[r2SCAN] a-SiO2/a-HfO2 interface with C–Cs oxide interlayer (cation ratio 50:50) (remark: a learned potential made the glass): ΔV_th = -1.36 V, thickness increment Δt = 3.70 angstrom, per-cation energy referenced to the corresponding crystalline oxide = -1.33 eV